First-principles data

Task: estimate the HSE06 result for Cm(NO₃)(OH)₂ in P2₁, #4.
Answer: calculated smallest direct gap 5.00 eV and calculated band gap with SOC 4.33 eV

Q: What does r2SCAN give for LiCuGa2S4 in I-4?
A: The calculated smallest direct gap is 2.06 eV.

Task: estimate the HSE06 result for C14H8O3 in P21212.
Answer: calculated smallest direct gap 3.99 eV and calculated band gap with SOC 3.87 eV

Q: What does HSE06 give for CaPuI6 in R-3?
A: The calculated smallest direct gap is 1.21 eV.

Task: estimate the HSE06 result for Ru₄O₃F₉ in P1, #1.
Answer: calculated smallest direct gap 1.36 eV

Task: estimate the HSE06 result for Cs₂KTlF₆ in Fm3̄m, #225.
Answer: calculated smallest direct gap 6.07 eV, calculated band gap with SOC 5.83 eV and calculated minimum direct band gap with spin-orbit coupling 6.05 eV

Task: estimate the HSE06 result for Ba2SmBiO6 in R-3 (remark: 4f levels left out).
Answer: calculated smallest direct gap 3.76 eV, calculated band gap with SOC 3.73 eV and calculated minimum direct band gap with spin-orbit coupling 3.78 eV

Task: estimate the HSE06 result for RbK₂PaF₈ in I4̄m2, #119.
Answer: calculated smallest direct gap 6.76 eV, calculated band gap with SOC 6.56 eV and calculated minimum direct band gap with spin-orbit coupling 6.56 eV

Task: estimate the HSE06 result for Cs₂Mn(AsO₄)(CO₃) in P2₁/m, #11.
Answer: calculated smallest direct gap 3.55 eV

Q: What does HSE06 give for LiC₃O₃N₃H₃Cl in R3m, #160?
A: The calculated smallest direct gap is 6.43 eV and the calculated band gap with SOC is 6.43 eV.

Q: What does HSE06 give for LiPbVO5 in C2/c?
A: The calculated smallest direct gap is 3.03 eV, the calculated band gap with SOC is 2.90 eV and the calculated minimum direct band gap with spin-orbit coupling is 3.03 eV.

Task: estimate the HSE06 result for Sr(SeH)Br in C2/m, #12.
Answer: calculated smallest direct gap 4.33 eV and calculated band gap with SOC 4.28 eV